First-principles data

- PdTaNbS$_6$ (Cm, #8): SevenNet-l3i5 (machine-learned potential) (remark: doubtful: it includes the strain energy of another functional's geometry) formation enthalpy -0.79 eV per atom
- CsCd$_4$P$_3$(11-20) slab (R-3m, #166), 10.9-Å-thick slab: r2SCAN VBM depth below vacuum 4.09 eV
- H$_2$FeSO$_5$ (C2/c, #15): r2SCAN (remark: doubtful) theoretical largest energy gap near the Fermi level 1.633 eV
- WMoSe$_2$Te$_2$ (P3m1, #156), neutral selenium antisite on the tungsten site ($\mathrm{Se_{W}}$) (next to 6 Se), pure-element reservoirs, 48-atom supercell: WC (remark: doubtful: it includes the strain energy of another functional's geometry) E$_f$ 3.97 eV
- Li12Cl9IBr2 (C2/m): HSE03 (remark: doubtful: it includes the strain energy of another functional's geometry) energy relative to the composition-weighted average of Li$_4$Cl$_3$Br and Li$_4$Cl$_3$I in their R-3m forms 1.178 meV per atom
- ordered Cd$_{0.5}$Hg$_{0.5}$S (P-4m2, #115): PBEsol atomic volume 25.2 A^3/atom
- BN (F-43m): PBE a-axis length 3.626 angstrom, calculated density 3.459 g/cm3, mean nearest-neighbour distance 1.570 angstrom, average nearest-neighbor distance around N (CN = 4) 1.570 angstrom [experimental value: a = 3.616 Å (cubic, 300 K), density 3.48 g/cm³ (cubic, zincblende, theoretical density)]
- behierite (BTaO$_4$): HSEsol theoretical band gap E$_g$ 5.15 eV
- cubic perovskite SrTiO$_3$, neutral titanium vacancy ($\mathrm{V_{Ti}}$), cell size N$_{atoms}$ = 35: vdW-DF-cx total spin moment m$_s$ of the cell 3.998 μ_B, maximum local spin moment 0.398 μ_B
- InSb, (110) surface slab, ~11 Å thick, outermost Sb replaced by Bi: PBE theoretical band gap E$_g$ 0.52 eV
- LaCo$_2$Ge$_2$ (I4/mmm, #139): PBE average DOS within approximately ±0.4 eV of the Fermi level 0.864 states/eV per atom
- GaAlP2 (P-4m2), neutral P-on-Al antisite, 32-atom cell, from the pure elements: PBEsol E$_f$ 3.05 eV
- ordered Ta$_{0.5}$Nb$_{1.5}$O$_5$ (Pm, #6): PBEsol average nearest-neighbor distance around Ta (CN = 5) 1.926 angstrom, average nearest-neighbor distance around Nb (CN = 5) 1.922 angstrom
- LiNbO3-type MnSnO$_3$: PBEsol (remark: not the ground state) maximum local spin moment 4.305 μ_B
- HfZr$_2$CN$_2$ (Fmm2, #42): PBE a-axis length 4.608 angstrom, cell length b 4.609 angstrom, c-axis length 13.89 angstrom, calculated density 9.029 g/cm3, mean nearest-neighbour distance 2.287 angstrom, average nearest-neighbor distance around Zr (CN = 6) 2.315 angstrom
- BaPt$_2$S$_3$ (P4$_1$2$_1$2, #92), calcium substitutional on barium ($\mathrm{Ca_{Ba}}$), 1 in every 4 substituted: PBEsol theoretical largest energy gap near the Fermi level 0.935 eV, theoretical HOMO-LUMO gap 0.935 eV
- CaPt$_3$O$_4$ (Pm-3n, #223), neutral calcium vacancy ($\mathrm{V_{Ca}}$), cell size N$_{atoms}$ = 32: PBE average outward displacement of the defect's nearest neighbors 0.111 angstrom, max. displacement of host atoms 0.111 angstrom
- HfTiGe$_2$Si$_2$(1 1 0) slab (F222, #22), 6.5-Å-thick slab: PBEsol WF 4.63 eV
- MgLiP(10-10) slab (P-62m, #189), 5.7-Å-thick slab: HSE06@PBE VBM depth below vacuum 4.37 eV
- NbMo3S4Se4 (Pm), neutral S vacancy (site 1 of 4), 24-atom cell, from the pure elements: rev-vdW-DF2 E$_f$ 3.00 eV
- CuInTe$_2$(1 1 0) slab (I-42d, #122), 6.7-Å-thick slab: r2SCAN EA 4.31 eV
- HfW$_3$O$_8$ (P1, #1): revTPSS (remark: doubtful: it includes the strain energy of another functional's geometry) energy relative to the composition-weighted average of HfO$_2$ and WO$_2$ in their P21/c forms 77.29 meV per atom
- α-WB (I41/amd): r2SCAN average DOS within approximately ±0.4 eV of the Fermi level 0.302 states/eV per atom
- TiO2(B) (C2/m), (001) surface, 12.7 Å film: HSE03 EA 4.04 eV [experimental value: TiO2 (rutile, P42/mnm): electron affinity 3.9 eV (approximate)]
- ordered AlP$_{0.6}$As$_{0.4}$(1 0 0) slab (Imm2, #44), 7.9-Å-thick slab: HSEsol VBM depth below vacuum 6.13 eV
- MgO (Fm-3m), Bi substituting for Mg, 12.5% Bi: rSCAN (remark: doubtful) total spin moment m$_s$ of the cell 0.376 μ_B, maximum local spin moment 0.131 μ_B
- Ca$_2$SbBr(11-20) slab (P-6m2, #187), 10.6-Å-thick slab: HSE06@PBE VBM depth below vacuum 4.79 eV
- α-Ta2C (P-3m1), (10-10) surface, 13.4 Å film: PBEsol surface formation energy 3.95 J m⁻²
- HfSnS$_4$(0 1 0) slab (Pc, #7), 6.3-Å-thick slab: PBEsol surface formation energy 0.47 J m⁻²
- GeSc2Se2Te2 (Imm2), (100) surface, 5.6 Å film: PBEsol VBM depth below vacuum 4.72 eV
- PaC$_2$, (001) surface slab, ~9 Å thick, outermost C replaced by Ge: PBEsol theoretical band gap E$_g$ 0.00 eV
- YBi2O4Cl (P4/mmm), Br substituting for Cl, 1 in 4: r2SCAN a-axis length 3.869 angstrom, c-axis length 9.044 angstrom, ⟨d$_{NN}$⟩ (dopant site, 20-fold coordination) 3.613 angstrom, relative change in mean atomic volume 1.086 %